Computed values

With r2SCAN+rVV10, we obtain for Fe substituting for V in HfTi3VN5 in R3m (1 in 4) a spin polarization around the Fermi energy of 8.59 % and a largest local magnetic moment (spin contribution) of 3.409 Bohr magnetons.